According to rev-vdW-DF2, CH2C(C)O on the (10-15) surface of ruthenium has a shortest C–Ru bond length between adsorbate and surface of 2.03 Å, a shortest O–Ru bond length between adsorbate and surface of 1.99 Å, a longest carbon-carbon bond length in the adsorbate of 1.47 Å, a maximum C–H bond distance in the adsorbate of 1.10 Å and a C–O bond distance in the adsorbate of 1.34 Å.